Simulation summary

1. MnZn (Pm-3m), -1% biaxial strain in the (110) plane: WC net magnetic moment 1.39 μB per atom
2. orthorhombic GaAgSTe (Aem2): PET-OMat-S (machine-learned potential) volume 26.9 Å³ per atom
3. tetragonal GaPO4 (I-4), uniaxial strain ε = +1.2% along [110]: MACE-MPA-0 (machine-learned potential) energy relative to the unstrained cell 0.258 meV/atom, uniaxial stress, positive in tension 0.428 GPa
4. orthorhombic Pd3Rb2Te4 (Fddd): PET-MAD-S 1.6 (machine-learned potential) lowest optical phonon at the zone centre (negative if imaginary) 16.08 cm⁻¹
5. tetragonal CrWCN (I-4m2): r2SCAN density of states within about 0.2 eV of the Fermi level 0.475 states/eV per atom, spin polarisation near the Fermi level 15.36 %, largest spin moment on one atom 2.677 μB
6. monoclinic BiYH2O4 (Pm): r2SCAN calculated smallest direct gap 3.603 eV
7. SnVSe4, freestanding sheet, +1% in-plane uniaxial strain perpendicular to the shortest lattice vector, other dimensions fixed: PBEsol mean distance to the nearest neighbour 2.527 Å, height between the outermost atoms 3.101 Å, shortest distance from Se to its first shell of neighbours 2.478 Å, longest distance from Se to its first shell of neighbours 2.732 Å
8. HgMgSe2 (P3m1): MACE-MPA-0 (machine-learned potential) volume 29.1 Å³ per atom
9. rhombohedral B5As2Sb3 (R3m): TPSS hole mass (harmonic mean over directions) 0.226 m_e
10. Tl2AgAsI6 (Fm-3m), at 2 GPa: HSE06@PBE calculated smallest direct gap 1.846 eV
11. monoclinic ZrGeSi (C2/c), uniaxial strain ε = -2.4% along [001]: PBEsol calculated band gap 0.00 eV
12. spinel Ga2CdO4 (Fd-3m): MACE-MPA-0 (machine-learned potential) formation energy -1.79 eV per atom [experiment: formation enthalpy = -1355 kJ/mol (298 K)]